Simulation summary

Within harmonic transition-state theory on RPBE//rev-vdW-DF2, the reaction Ru(hfac)2(CO)2* + H* → Ru(hfac)(CO)2* + Hhfac* on Ru(0001) (Hhfac: hexafluoroacetylacetone (enol), hfac: hexafluoroacetylacetonate) (remark: only an estimate, as no saddle converged) is found to have a log10(k$_f$/s⁻¹) at 200 °C, per site at unit coverages of 3.8, a log10(k$_f$/s⁻¹) at 300 °C, per site at unit coverages of 5.9, a log10(k$_f$/s⁻¹) at 400 °C, per site at unit coverages of 7.4 and a log10 of the reverse reaction rate per site in s⁻¹ at unit coverages and 300 °C of -3.6.
*C$_2$H$_5$ → *CH$_3$ + *CH$_2$ on the Si-terminated (112) facet of tetragonal-phase WSi$_2$ was studied in harmonic transition-state theory on rev-vdW-DF2 (remark: this method missed its lab check on barriers), where its 200 °C forward rate constant, log10(k/s⁻¹) equals -13.1, its 300 °C forward rate constant, log10(k/s⁻¹) equals -8.6 and its 400 °C forward rate constant, log10(k/s⁻¹) equals -5.4.
SiH$_3$SiH$_2$SiH$_2$(ads) → SiH$_3$SiH$_2$(ads) + SiH$_2$(ads) on TaSi$_2$(10$\bar{1}$2) with Si termination was studied in harmonic transition-state theory on RPBE//rev-vdW-DF2, where its 200 °C forward rate constant, log10(k/s⁻¹) equals 7.1, its 300 °C forward rate constant, log10(k/s⁻¹) equals 8.2, its 400 °C forward rate constant, log10(k/s⁻¹) equals 8.9 and its log10 of the reverse reaction rate per site in s⁻¹ at unit coverages and 300 °C equals 3.5.
the reaction Ti(N(CH3)2)(NH3)* → Ti(N(CH3)2)* + NH3* on N/Ti-terminated TiN(100) was studied in harmonic transition-state theory on r²SCAN+rVV10//rev-vdW-DF2 (remark: the same calculation in rev-vdW-DF2 missed its lab check on barriers), where its 200 °C forward rate constant, log10(k/s⁻¹) equals 3.8, its 300 °C forward rate constant, log10(k/s⁻¹) equals 5.4, its 400 °C forward rate constant, log10(k/s⁻¹) equals 6.6 and its log10 of the reverse reaction rate per site in s⁻¹ at unit coverages and 300 °C equals 7.4.